Computed values

mBJ predicts that CdI2-type SiS2 (-1% uniaxial strain along [11-20]) has a calculated minimum vertical band gap of 2.840 eV.
DFT-r2SCAN gives Sr2BN2Cl (space group R-3m) a calculated minimum vertical band gap of 3.320 eV.
DFT-PBEsol gives CdZrGeO5 (space group C2/c) a calculated minimum vertical band gap of 2.860 eV.
r2SCAN50 gives Mg3CdTeS3 (space group R3m, no. 160) (-1% uniaxial strain along [11-20]) a calculated minimum vertical band gap of 4.944 eV.
HSE06+D3(BJ) predicts that the lithium zinc chloride LiZnCl3 (space group Cmc2_1, no. 36) has a calculated minimum vertical band gap of 5.867 eV.
DFT-PBEsol gives CdPbC4N4S4 (space group C2) a calculated minimum vertical band gap of 2.796 eV.
TASK predicts that Cs2GeF2Cl4 (space group I4/mmm, no. 139) (+2% biaxial strain in the (001) plane) has a calculated minimum vertical band gap of 4.700 eV.
DFT-PBEsol gives CuAlSTe (space group Cc) (+3% biaxial strain in the (001) plane) a calculated minimum vertical band gap of 1.175 eV.